Simulation summary

IGZO [R3m], vanadium substitutional on Zn, ordered structure, charge state +1, 2 unpaired electrons, phonon-carrier scattering neglected, directionally averaged by r²SCAN + T-matrix and Boltzmann transport (remark: this method missed its lab check on dopants that give free carriers; the defect's scattering is probably a little low; leaves out scattering by the defect's spin or reorientation; the real, disordered material conducts heat much less well) -> kL (300 K, defect conc. 1e17 cm⁻³) 24.0 W/(m·K), κph (T = 300 K, n_def = 1 × 10¹⁸ cm⁻³) 24.0 W/(m·K), lattice thermal conductivity at room temperature for a defect concentration of 1 × 10¹⁹ cm⁻³ 23.8 W/(m·K), phonon thermal conductivity at room temperature and a defect density of 1 × 10²⁰ cm⁻³ 22.8 W/(m·K), κ_lat(300 K) at a defect concentration of 1×10²¹ cm⁻³ 17.9 W/(m·K)
unsupported 8-cation-layer Hf0.5Zr0.5O2 (101) slab cleaved from the centrosymmetric orthorhombic Pbcn phase, indices in the a, b, c = 4.9, 5.7, 5.2 Å setting, Hf/Zr alternating plane by plane, adsorbate-free by r²SCAN+rVV10 (remark: this method missed its lab check; it may have no barrier to the lower form; only metastable) -> deviation of the cation interplanar spacing d_1,2 from its bulk value (planes indexed from the higher-vacuum-level surface) -52.3 %, deviation of the cation interplanar spacing d_2,3 from its bulk value (planes indexed from the higher-vacuum-level surface) 23.6 %, deviation of the cation interplanar spacing d_3,4 from its bulk value (planes indexed from the higher-vacuum-level surface) -7.7 %, deviation of the cation interplanar spacing d_5,6 from its bulk value (planes indexed from the higher-vacuum-level surface) -10.3 %
Si(100)-(2×1), with one H on each dimer atom, band of the antisymmetric Si-C stretch of CH3 bonded to Si (mixed with the rock of CH3 bonded to Si; one mode per cell) at the reacting site after the step Si-H* + SiMe3Cl → Si-SiMe3* + HCl, 1.2 nm² cell by DFT-PBEsol (remark: the product may have lower forms) -> harmonic wavenumber 671 cm-1
pristine molybdenum (110) substrate, F atom (bonded to 3 Mo of the surface; one of 4 alike) of reacted SF4 (split into S (on Mo) and 4 × F (on Mo)), adsorbed at an areal density of 0.89/nm² by r²SCAN on r²SCAN+rVV10 geometries (remark: other products may be lower) -> ground-state partial charge on F from Bader analysis -0.74 e, q_Bader(F) with the core hole (hole charge included) -0.07 e, number of electrons gained by the adsorbate on core-hole formation from Bader analysis, which overestimates the charge transfer 0.38, range (max − min) of F 1s shifts over like atoms in the initial-state approximation 0.15 eV
thermal TiI4/SiH3CH3 ALD of TiSi2 on C54-TiSi2(131) with Si/Ti termination (a < b < c setting), doses: 10 Pa for 2 s then 100 Pa for 10 s, with 5 s purges by a mean-field microkinetic model on rev-vdW-DF2 (worse than guessing on published processes) (remark: this model missed its lab check; saturation is unsure, as dense layers rebuild the surface; no growth of TiSi2, with solid C favoured; that may be false, as this functional puts deposition too far uphill) -> net Si growth per cycle at 400 °C 0.00 atoms/nm², net Ti growth per cycle at 400 °C 0.00 atoms/nm²
diamond (carbon), Ge–N defect pair (Ge_{C}–N_{C}), charge 0, spin 1/2, about Cs symmetry, nucleus: C with 4 C at 1.53 to 1.55 Å, 2.34 Å from the atom with the most spin, mean of 2 alike by PBEsol on HSE06 geometries -> carbon-13 contact hyperfine coupling 38.6 MHz, dipolar ¹³C hyperfine coupling constant T (A∥ = a_iso + 2T) 3.03 MHz, net unpaired spin inside the atomic Voronoi polyhedron 0.032 electrons
Rh-substituting Sn at the [001] symmetric tilt Σ5 (310) grain boundary in CsCl-type RhAl, Rh substitutional site, 1.3 Å off the boundary plane, 1 solute/0.84 nm² by DFT (r2SCAN) (remark: not checked against measurements) -> segregation energy E_seg (zero: solute substituting in bulk RhAl, negative: bound) -2.96 eV
surface reaction CH3N(CH)CH2CN(CH)CH3_ads → CH3N(C)CH2CN(CH)CH3_ads + H_ads on single-crystal Co(0001) by optB88-vdW//rev-vdW-DF2 (remark: the same calculation in rev-vdW-DF2 missed its lab check; the program warned about an electronic state) -> energy barrier for the surface reaction from the adsorbed initial state 0.18 eV
gaseous Cu(acac)(py), name: (acetylacetonato)(pyridine)copper by ωB97M-V//ωB97X-D3(BJ) (remark: not checked against measurements; the double hybrid and the other functionals disagree) -> IE_v 6.75 eV, ionization energy (adiabatic) 6.32 eV
amorphous multicomponent oxide with In, Ga and Zn cations in a mole ratio of 2:1:2, O atom (of a hydroxyl; neighbours Ga at 1.82 Å (which has 4 O), Zn at 1.99 Å (4 O); H at 1.000 Å; 1.0 Å from the defect) at interstitial H (charge -1; as a hydroxyl; nearest metals Ga at 2.3 Å, Zn at 2.4 Å, In at 2.9 Å, Zn at 3.1 Å and In at 3.3 Å) by HSE06 on r²SCAN geometries (remark: such values missed their lab check; a learned potential made the glass; the structure isn't a minimum in HSE06; metals trap two of the electrons, and in HSE06 such forms are almost never as stable as charge +1; includes a lasting rearrangement of the glass) -> ¹⁷O quadrupolar coupling constant C_Q 6.75 MHz, quadrupolar asymmetry 0.43
Cl-doped amorphous In-Zn-O (one Cl_O, In:Zn = 1:5), averaged over sites by HISS (remark: a learned potential made the glass; not checked against measurements; the sites that gave a value needn't be typical; some of the neutral vacancies are shallow in r2SCAN, and may ionise in a larger cell) -> Fermi level, counted upwards from the conduction band minimum, at which the ion takes two electrons and parts into a neutral O vacancy and a distant ion (charge +1) 0.59 eV
gaseous BMe2(NC4H8), name: dimethyl(pyrrolidino)borane by binary-encounter-Bethe (BEB) theory on G0W0 levels//ωB97X-D3(BJ) (remark: this method missed its lab check) -> maximum total electron-impact ionization cross section 21.8 Å²